With ωB97X-D3(BJ), we obtain for the reaction of WH2(O)F2 with H2 to form WH3(O)F and HF in the gas phase a d(W–H) of the new bond in the first product of 1.69 angstrom, a first-product Mayer bond order for the newly created W–H bond of 0.96, a W Hirshfeld charge (first product) of 0.67 e, a length of the newly formed H–F bond in the second product of 0.93 angstrom and a Mayer bond order (MBO) of the newly formed H–F bond in the second product of 0.97.